DFT results

We ran scalar-relativistic r2SCAN on a neutral Ru atom interacting with a neutral Te atom in vacuum (lowest electronic state found) and found that its energy difference ΔE between the second-lowest and lowest electronic configurations found at a separation of 2 Å is 0.31 eV and its energy difference ΔE between the second-lowest and lowest electronic configurations found at a separation of 2.2 Å is 0.53 eV.

When an isolated pair of neutral Co and Pt atoms (lowest electronic state found) is calculated with scalar-relativistic r2SCAN, the energy difference ΔE between the second-lowest and lowest electronic configurations found at a separation of 1.5 Å is 0.99 eV, the energy difference ΔE between the second-lowest and lowest electronic configurations found at a separation of 1.6 Å is 0.43 eV, the energy difference ΔE between the second-lowest and lowest electronic configurations found at a separation of 1.8 Å is 0.02 eV and the energy difference ΔE between the second-lowest and lowest electronic configurations found at a separation of 2 Å is 0.05 eV.

We ran scalar-relativistic r2SCAN on an isolated pair of neutral Ba and Pt atoms (lowest electronic state found) and found that its energy difference ΔE between the second-lowest and lowest electronic configurations found at a separation of 0.4 Å is 0.32 eV, its energy difference ΔE between the second-lowest and lowest electronic configurations found at a separation of 0.45 Å is 0.76 eV, its energy difference ΔE between the second-lowest and lowest electronic configurations found at a separation of 0.5 Å is 0.01 eV, its energy difference ΔE between the second-lowest and lowest electronic configurations found at a separation of 0.7 Å is 0.30 eV, its energy difference ΔE between the second-lowest and lowest electronic configurations found at a separation of 0.8 Å is 0.28 eV and its energy difference ΔE between the second-lowest and lowest electronic configurations found at a separation of 0.9 Å is 0.76 eV.

When a neutral Fe atom interacting with a neutral Cd atom in vacuum (lowest electronic state found) is calculated with scalar-relativistic r2SCAN, the energy difference ΔE between the second-lowest and lowest electronic configurations found at a separation of 0.3 Å is 0.13 eV, the energy difference ΔE between the second-lowest and lowest electronic configurations found at a separation of 0.45 Å is 0.55 eV, the energy difference ΔE between the second-lowest and lowest electronic configurations found at a separation of 0.5 Å is 0.32 eV, the energy difference ΔE between the second-lowest and lowest electronic configurations found at a separation of 0.6 Å is 0.07 eV, the energy difference ΔE between the second-lowest and lowest electronic configurations found at a separation of 0.7 Å is 0.29 eV and the energy difference ΔE between the second-lowest and lowest electronic configurations found at a separation of 0.8 Å is 0.35 eV.

We ran scalar-relativistic r2SCAN on a neutral Ti atom interacting with a neutral Rh atom in vacuum (lowest electronic state found) and found that its energy difference ΔE between the second-lowest and lowest electronic configurations found at a separation of 1.5 Å is 0.05 eV.

We ran scalar-relativistic r2SCAN on a neutral Ne atom interacting with a neutral Zn atom in vacuum (lowest electronic state found) and found that its energy difference ΔE between the second-lowest and lowest electronic configurations found at a separation of 0.5 Å is 0.78 eV, its energy difference ΔE between the second-lowest and lowest electronic configurations found at a separation of 0.6 Å is 0.26 eV, its energy difference ΔE between the second-lowest and lowest electronic configurations found at a separation of 0.7 Å is 0.53 eV, its energy difference ΔE between the second-lowest and lowest electronic configurations found at a separation of 0.8 Å is 0.42 eV and its energy difference ΔE between the second-lowest and lowest electronic configurations found at a separation of 0.9 Å is 0.52 eV.

We ran scalar-relativistic r2SCAN on a neutral Y atom interacting with a neutral Ag atom in vacuum (lowest electronic state found) and found that its energy difference ΔE between the second-lowest and lowest electronic configurations found at a separation of 0.7 Å is 0.50 eV, its energy difference ΔE between the second-lowest and lowest electronic configurations found at a separation of 1 Å is 0.96 eV, its energy difference ΔE between the second-lowest and lowest electronic configurations found at a separation of 1.1 Å is 0.78 eV, its energy difference ΔE between the second-lowest and lowest electronic configurations found at a separation of 1.2 Å is 0.55 eV, its energy difference ΔE between the second-lowest and lowest electronic configurations found at a separation of 1.3 Å is 0.32 eV and its energy difference ΔE between the second-lowest and lowest electronic configurations found at a separation of 1.4 Å is 0.13 eV.

When an isolated pair of neutral Ar and Mn atoms (lowest electronic state found) is calculated with scalar-relativistic r2SCAN, the energy difference ΔE between the second-lowest and lowest electronic configurations found at a separation of 1.3 Å is 0.30 eV, the energy difference ΔE between the second-lowest and lowest electronic configurations found at a separation of 1.4 Å is 0.16 eV, the energy difference ΔE between the second-lowest and lowest electronic configurations found at a separation of 1.5 Å is 0.03 eV, the energy difference ΔE between the second-lowest and lowest electronic configurations found at a separation of 1.6 Å is 0.40 eV, the energy difference ΔE between the second-lowest and lowest electronic configurations found at a separation of 1.8 Å is 0.89 eV and the energy difference ΔE between the second-lowest and lowest electronic configurations found at a separation of 2 Å is 0.89 eV.

When a neutral La atom interacting with a neutral Lu atom in vacuum (lowest electronic state found) is calculated with scalar-relativistic r2SCAN, the energy difference ΔE between the second-lowest and lowest electronic configurations found at a separation of 1.2 Å is 0.05 eV, the energy difference ΔE between the second-lowest and lowest electronic configurations found at a separation of 1.3 Å is 0.22 eV, the energy difference ΔE between the second-lowest and lowest electronic configurations found at a separation of 1.4 Å is 0.52 eV, the energy difference ΔE between the second-lowest and lowest electronic configurations found at a separation of 1.5 Å is 0.69 eV, the energy difference ΔE between the second-lowest and lowest electronic configurations found at a separation of 1.6 Å is 0.66 eV and the energy difference ΔE between the second-lowest and lowest electronic configurations found at a separation of 1.8 Å is 0.23 eV.

When a homonuclear pair of neutral tantalum atoms in isolation (lowest electronic state found) is calculated with scalar-relativistic r2SCAN, the energy difference ΔE between the second-lowest and lowest electronic configurations found at a separation of 2 Å is 0.31 eV.

When a neutral Ar atom interacting with a neutral Re atom in vacuum (lowest electronic state found) is calculated with scalar-relativistic r2SCAN, the energy difference ΔE between the second-lowest and lowest electronic configurations found at a separation of 2 Å is 0.50 eV, the energy difference ΔE between the second-lowest and lowest electronic configurations found at a separation of 2.2 Å is 0.84 eV, the energy difference ΔE between the second-lowest and lowest electronic configurations found at a separation of 2.4 Å is 0.87 eV and the energy difference ΔE between the second-lowest and lowest electronic configurations found at a separation of 2.6 Å is 0.93 eV.

We ran scalar-relativistic r2SCAN on an isolated pair of neutral Mn and Cs atoms (lowest electronic state found) and found that its energy difference ΔE between the second-lowest and lowest electronic configurations found at a separation of 3.25 Å is 0.11 eV.